Computed values

We ran DFT-PBEsol on Rb<sub>2</sub>TeCl<sub>4</sub>I<sub>2</sub> (space group I4/m) and found that its bulk modulus K is 9 GPa.

When ZnIrSr<sub>2</sub> (space group Amm2) is calculated with DFT-PBEsol, the bulk modulus K is 40 GPa.

We ran PET-OMat-S (machine-learned potential) on Sr<sub>2</sub>Ag<sub>3</sub>NaS<sub>4</sub> (space group Cm) and found that its bulk modulus K is 48 GPa.

We ran DFT-r2SCAN on carbon (space group Fd-3m) and found that its bulk modulus K is 451 GPa. When it is measured, the bulk modulus is 435 GPa (diamond).

When Sr2AlNbO6 (space group P4/mmm) is calculated with MACE-MPA-0 (machine-learned potential), the bulk modulus K is 158 GPa.

When ZnCd<sub>2</sub>BeTe<sub>4</sub> (space group I-4) is calculated with DFT-PBEsol, the bulk modulus K is 48 GPa.

We ran DFT-PBEsol on ordered Fr<sub>2</sub>Se<sub>0.5</sub>S<sub>2.5</sub> (space group Cm) and found that its bulk modulus K is 13 GPa.

When Cd4MgS4Te (space group I-4m2) is calculated with DFT-PBEsol, the bulk modulus K is 55 GPa.

We ran SevenNet-l3i5 (machine-learned potential) on BaPd2Ge (space group R-3m) and found that its bulk modulus K is 69 GPa.

When AgCs<sub>5</sub>O<sub>2</sub>Te (space group P4/mmm) is calculated with GAM, the bulk modulus K is 15 GPa.

When AlGaSe5 (space group I-4) is calculated with DFT-PBEsol, the bulk modulus K is 26 GPa.

We ran DFT-PBEsol on MgCd3Zn2S6 (space group P3m1) and found that its bulk modulus K is 64 GPa.